Computed values

thallium vanadium tungsten oxide (TlVW<sub>2</sub>O<sub>8</sub>) (Imma, no. 74) by DFT-r2SCAN → net spin moment 0.0 μB per atom
MoRuSe2Te2 (P2/m), at 4 GPa by rVV10 → density of electronic states g(E) within roughly 0.2 eV on either side of the Fermi level 0.416 states/eV per atom
GeSiS4 (I-4) by MACE-MPA-0 (machine-learned potential) → polycrystalline shear modulus in the Voigt-Reuss-Hill approximation 15.55 GPa, E<sub>VRH</sub> 38.06 GPa, elastic stiffness constant C<sub>11</sub> 44.15 GPa, elastic stiffness constant C<sub>12</sub> -0.38 GPa, elastic stiffness constant C<sub>13</sub> 20.87 GPa, elastic stiffness constant C<sub>33</sub> 46.03 GPa
gallium aluminum arsenide (Ga<sub>4</sub>AlAs<sub>5</sub>) (I-4, no. 82) by DFT-PBEsol → electron effective mass 0.04 m₀
carbon dioxide (P6<sub>3</sub>22, no. 182) by r²SCAN+D3(BJ) → theoretical VBM–CBM gap 6.2 eV
LuSi<sub>2</sub>NbO<sub>8</sub> (I-4m2, no. 119) by MACE-MPA-0+D3(BJ) (machine-learned potential) → cell volume per atom 11 Å3/atom
barium zirconium titanium oxide (Ba<sub>2</sub>ZrTiO<sub>6</sub>) (P4mm, no. 99), ε<sub>biax</sub> = +3% in the (001) plane by DFT-PBEsol → cell parameter a 5.906 Å, c lattice constant 4.084 Å, theoretical density 5.942 g cm⁻³, average nearest-neighbor distance 2.156 Å, minimum first-shell distance around Zr 2.034 Å, longest Zr–neighbour distance in the first coordination sphere 2.151 Å
intermetallic RuMo (P3m1, no. 156) by DFT-PBE → out-of-plane (c-axis) ρλ product 14.29 10⁻¹⁶ Ω m²
hafnium titanium oxide (HfTi<sub>2</sub>O<sub>6</sub>) (C2, no. 5) by B3LYP → theoretical minimum vertical band gap 5.816 eV
L11 NiCu (R-3m), -2.4% uniaxial strain along [1-100], other dimensions held by DFT-PBEsol → density of electronic states g(E) within roughly 0.2 eV on either side of the Fermi level 0.817 states/eV per atom, mean Fermi velocity ⟨v<sub>F</sub>⟩ 3.614 10⁵ m/s, ΔE vs. the undeformed cell 7.465 meV/atom, uniaxial stress (tension positive) -9.606 GPa
zirconium aluminum carbide (Zr<sub>4</sub>Al<sub>3</sub>C<sub>6</sub>) (P6<sub>3</sub>/mmc, no. 194) by DFT-PBEsol → cell volume per atom 12 Å3/atom
bismuth titanium iron oxide (Bi<sub>2</sub>TiFeO<sub>6</sub>) (Amm2, no. 38) by DFT-PBE → longest Ti–neighbour distance in the first coordination sphere 1.910 Å
Cs<sub>2</sub>TiCl<sub>3</sub>Br<sub>3</sub> (R3m, no. 160), at 3 gigapascals by DFT-PBE → cell volume per atom 28 Å3/atom
h-BN (P63/mmc), +3.38% shear strain between [11-20] and [1-100] by DFT-HSE06 → theoretical VBM–CBM gap 4.7 eV [lab value: unstrained BN (hexagonal, P63/mmc): band gap 6.4 eV (approximate)]
calcium lanthanum palladium germanide (CaLaPd<sub>4</sub>Ge<sub>4</sub>) (C2/m, no. 12), -1.5% uniaxial strain parallel to [010] by DFT-PBE → density of electronic states g(E) within roughly 0.2 eV on either side of the Fermi level 0.550 states/eV per atom
intermetallic PdPtAl<sub>4</sub> (R-3m, no. 166), at 7.5 gigapascals by DFT-PBEsol → density of electronic states g(E) within roughly 0.2 eV on either side of the Fermi level 0.382 states/eV per atom
lithium manganese(III) oxide (P-1, no. 2) by DFT-PBE → theoretical VBM–CBM gap 1.2 eV
MoSTe (R3m, no. 160), +1% uniaxial strain parallel to [1-100] by rVV10 → minimum optical phonon frequency ω<sub>min</sub> at the Γ point (imaginary modes negative) 152.3 cm⁻¹
aluminum scandium nitride (AlSc<sub>2</sub>N<sub>3</sub>) (Immm, no. 71) by PET-OMat-S (machine-learned potential) (remark: without LO-TO splitting) → maximum zone-center phonon frequency (no LO-TO splitting) 613 cm⁻¹
Ta<sub>3</sub>O<sub>7</sub>F (Cmmm, no. 65) by HSE06@PBE → theoretical VBM–CBM gap 4.1 eV
GeSi<sub>3</sub> (Cm, no. 8), -1% uniaxial strain parallel to [001] by RPBE → electron effective mass 0.27 m₀
magnesium cadmium sulfide (Mg<sub>3</sub>CdS<sub>4</sub>) (P-6m2, no. 187) by DFT-PBEsol → cell volume per atom 22 Å3/atom
scandium lead tin oxide (Sc<sub>2</sub>PbSnO<sub>6</sub>) (R-3, no. 148) by DFT (LDA) → minimum optical phonon frequency ω<sub>min</sub> at the Γ point (imaginary modes negative) 64.28 cm⁻¹
lead titanium tin oxide (Pb<sub>2</sub>TiSnO<sub>6</sub>) (Pmm2, no. 25), at 8 gigapascals by PW91 → theoretical VBM–CBM gap 2.5 eV